Calculated properties

reduced-density amorphous InGaZnO4 (ρ = 4.75 g cm⁻³), O vacancy (charge +1; the missing O was bonded to 1 In and 2 Zn; nearest metals In at 1.9 Å, Zn at 2.4 Å, Zn at 2.7 Å, Ga at 3.2 Å and Ga at 3.4 Å)
functional: LAK on r²SCAN geometries
remark: not checked against measurements; a learned potential made the glass; this form is never the stable one in HSE06
square root of the second central moment of the full EPR spectrum due to In, Ga and H hyperfine interactions: 467.6 mT
overall ESR hyperfine broadening from In, Ga and H nuclei (standard deviation σ, single dominant nucleus excluded): 23.9 mT
participation ratio (PR) of the spin density as a fraction of a roughly 170-atom cell: 0.030